PbCuOF in P4/nmm
functional: SevenNet-0 (machine-learned potential)
remark: without LO-TO splitting
highest phonon wavenumber at q = 0 (without LO–TO splitting): 274 cm^-1

PaIr3 in Pm-3m, +1.2% biaxial strain in the (001) plane
functional: GGA-PBEsol
remark: without LO-TO splitting
highest phonon wavenumber at q = 0 (without LO–TO splitting): 170 cm^-1

MgZnSe2 in R-3m
functional: GGA-PBEsol
remark: without LO-TO splitting
highest phonon wavenumber at q = 0 (without LO–TO splitting): 272 cm^-1

ZrN in P63/mmc
functional: r²SCAN
remark: without LO-TO splitting
highest phonon wavenumber at q = 0 (without LO–TO splitting): 623 cm^-1